Calculated properties

amorphous Ga₂O₃, Ga atom (neighbours O at 1.80, 1.82, 1.85 and 1.92 Å; nearest metal Ga at 2.93 Å; 2.25 Å from the defect) at an O vacancy with one H 2.1 Å away (charge 0; as H on metal; the missing O was bonded to 3 Ga; the metals nearest to the vacant site are Ga at 1.1 Å, Ga at 1.8 Å, Ga at 3.0 Å, Ga at 3.5 Å and Ga at 3.7 Å) | HSE06 on r²SCAN geometries (remark: not checked against measurements; a learned potential made the glass; this method's Ga and In couplings were 30 to 70% too small in two measured radicals; the isotropic part lacks core polarization; this form is never the stable one in HSE06) | isotropic hyperfine parameter for ⁶⁹Ga: -24.1 MHz | gallium-69 principal hyperfine value of least magnitude: -21.0 MHz | ⁶⁹Ga hyperfine principal value (intermediate in magnitude): -25.5 MHz | gallium-69 principal hyperfine parameter A of largest magnitude: -25.9 MHz